DFT results

[r2SCAN+rVV10] As2P2S7 (space group P21/c), (110) surface: surface energy = 0.18 J m-2
[HSE06] Mg30Zn8ZrO40 (space group P3, no. 143): calculated Eg = 3.86 eV
[r2SCAN] K3Er2RhS6 (space group C2/m, no. 12): theoretical density = 4.40 g cm⁻³, energy relative to competing phases = 77 meV/atom
[r2SCAN] Ho2Hf2O7 pyrochlore: theoretical density = 9.40 g cm⁻³, energy relative to competing phases = 49 meV/atom
[HSE06] NaCaPO4 (space group Pnma, no. 62): calculated minimum direct energy gap = 6.69 eV
[r2SCAN] Hf6Ga2Pb3C3 (space group R-3m, no. 166): shear modulus = 49 GPa, Young's modulus E = 127 GPa
[r2SCAN+U] CeRhO3 (space group Pnma, no. 62): formation energy per atom = -2.48 eV atom⁻¹
[vdW-DF-cx] SrCaN (space group R-3m, no. 166): calculated Eg = 0.00 eV
[r2SCAN] Ba5O4(130) surface (space group I4/m, no. 87): surface energy = 0.32 J m-2
[r2SCAN] Co8Ir15Zn9 (space group P-6m2): maximum magnetic moment on an individual atom = 2.13 μB, saturation magnetization = 0.00 T, absolute DOS spin polarization at EF = 0.00 %, E(lowest non-FM order) − E(FM) = -5 meV per magnetic atom
[HSE06 with spin-orbit coupling] orthorhombic BaSi2: ΔEg (smallest vertical gap minus band gap, HSE06 with SOC) = 0.12 eV, decrease in the HSE06 bandgap on including SOC = 0.00 eV
[r2SCAN] In (space group I4/mmm, no. 139), dilute limit of Zr doping: solution energy of Zr on the In site = -0.48 eV, enthalpy of solution of Zr substituting for In at the solubility limit = 1.06 eV, relaxation volume of Zr on the In site = -16.6 Å^3
[r2SCAN] La5Si3(0001) surface (space group P63/mcm, no. 193): surface energy = 0.80 J m-2
[r2SCAN+rVV10] Rb4Sn2Te7 (space group C2, no. 5): theoretical density = 4.45 g cm⁻³, energy relative to competing phases = 27 meV/atom, energy of cohesion = 2.90 eV atom⁻¹
[r2SCAN] Ta17SbN30 (space group Amm2), (302) surface: surface energy = 1.34 J m-2
[HSE06] ordered GaSe0.75S0.25 (space group P63mc, no. 186): calculated minimum direct energy gap = 1.99 eV